Computed values

- a-In-Ga-Mg-O (In:Ga:Mg = 1:1:1) containing an H_i defect, two H–Mg bonds (1.81 Å, 1.83 Å), first O neighbour of H at 2.69 Å, defect in the -1 charge state: r2SCAN (remark: a learned potential made the glass; this method's wavenumbers just missed their lab check) highest harmonic wavenumber of H 1710 cm-1, Bader charge of H -0.80 e
- amorphous indium gallium zinc oxide with an atomic ratio of In:Ga:Zn = 4:1:1, O atom (bonded to 4 In at 2.12 to 2.35 Å), sample 5, generated by quenching, no defect introduced: r2SCAN with semicore states (remark: such values missed their lab check; a learned potential made the glass) quadrupole coupling C_Q of ¹⁷O 1.88 MHz